Computed values

- clean TiN(100), surface Ti atom (bonded to 5 N, and to O of the adsorbate; 0.1 Å below the adsorbate-free surface's top heavy atom; one of 3 alike) beside intact adsorbed Si(OEt)4, surface concentration Γ = 0.86 nm⁻²: PBEsol ΔSCF on r2SCAN+rVV10 geometries (remark: its lab check passed, but had no case like this; its calibration, in a metal, may not carry over) core-level Ti 2p3/2 binding energy (from the Fermi level, calibrated to one measured line) 454.87 eV
- hydroxylated anatase TiO$_2$ (001) facet with 4.7 singly coordinated OH groups per nm², surface Ti atom (bonded to 6 O; 1.6 Å below the adsorbate-free surface's top heavy atom) beside intact adsorbed HfCl4, surface concentration Γ = 0.78 nm⁻²: r2SCAN ΔSCF on r2SCAN+rVV10 geometries (remark: its lab check passed, but had no case like this; the real surface's full reconstruction is left out; its calibration, in a metal, may not carry over; less sure, as electrons probably drifted into a level that the hole pulls down; less sure for a transition metal in a compound) core-level Ti 2p3/2 binding energy (from the vacuum level of the adsorbate-free surface, calibrated to one measured line) 463.70 eV